Crystal	Case	Method	Remark	Quadrupole coupling constant CQ(²⁷Al) [MHz]	EFG asymmetry (Vxx − Vyy)/Vzz	∫(ρ↑ − ρ↓) dV over the atom's Voronoi cell [electrons]	s-projected spin magnetization within the atom's PAW sphere [electrons]	p-orbital spin population in the atom's PAW sphere [electrons]	d-orbital spin population in the atom's PAW sphere [electrons]
α-Al2O3	substitutional Mg on the Al site next to a H interstitial defect (Mg_Al–H_i), charge +1, spin 1/2, about C1 symmetry, nucleus: Al with 6 O at 1.83 to 1.99 Å, 1.88 Å from the atom with the most spin	HSE06	this charge is never the stable one	-2.64	0.06	-0.008	-0.003	-0.005	-0.001